r2SCAN+rVV10 run on bare monoclinic ZrO2(-111), reaction Zr(CF3COO)3* + CF3COOH(g) → Zr(CF3COO)4* + H* (on O) at a top Zr atom (originally bonded to 6 O), 1.33 nm² cell (remark: not checked against measurements; a state may be metastable) finished: reaction energy ΔE for taking up the ligand = -1.26 eV
r2SCAN+rVV10 run on α-AlF3(01-12) at its sixfold-coordinated site, reaction AlI* + F* + SiI4(g) → AlI2* + SiFI3(g) at a top Al atom (originally bonded to 6 F), 1.92 nm² slab cell (remark: not checked against measurements; a state may be metastable) finished: reaction energy ΔE for taking up the ligand = 0.53 eV
ωB97M-V//r2SCAN+rVV10 run on bare (0001) surface of α-Al2O3, reaction AlCl3* + TMEDA(g) → AlCl3(TMEDA)* (TMEDA = tetramethylethylenediamine) at a top Al atom (originally bonded to 3 O), 1.37 nm² slab cell (remark: not checked against measurements; a state may be metastable) finished: reaction energy ΔE for taking up the ligand = 0.08 eV
HSE06-D3(BJ)//r2SCAN+rVV10 run on β-ZrF4 (-111) facet, reaction Zr(OCH3)3* + F* + CH3OH(g) → Zr(OCH3)4* + HF(g) at a top Zr atom (originally bonded to 6 F), 1.80 nm² slab cell (remark: not checked against measurements; a state may be metastable) finished: reaction energy ΔE for taking up the ligand = 0.46 eV
HSE06-D3(BJ)//r2SCAN+rVV10 run on CdF2(111), reaction Cd* + NH3(g) → Cd(NH3)* at a top Cd atom (originally bonded to 7 F), 1.50 nm² cell (remark: not checked against measurements) finished: reaction energy ΔE for taking up the ligand = -1.06 eV
HSE06-D3(BJ)//r2SCAN+rVV10 run on NiCl2(10-14) slab with one more NiCl2 unit, reaction Ni* + TMEDA(g) → Ni(TMEDA)* (TMEDA = tetramethylethylenediamine) at the added Ni atom (originally bonded to 4 Cl), 1.44 nm² slab cell (remark: not checked against measurements) finished: reaction energy ΔE for taking up the ligand = -2.72 eV